[PET-OMat-S (machine-learned potential)] TaPtZn2 (P4mm): elastic constant C44 = 91.65 GPa, Poisson's ratio (Hill average) = 0.298, longitudinal speed of sound in a polycrystal = 4.087 km/s, transverse speed of sound in a polycrystal = 2.194 km/s, elastic Debye temperature = 292.9 K
[Stillinger-Weber (force field)] ordered CdSe0.2Te0.8 (I-4m2): elastic constant C44 = 25.29 GPa, Poisson's ratio (Hill average) = 0.292, longitudinal speed of sound in a polycrystal = 3.538 km/s, transverse speed of sound in a polycrystal = 1.917 km/s, elastic Debye temperature = 199.2 K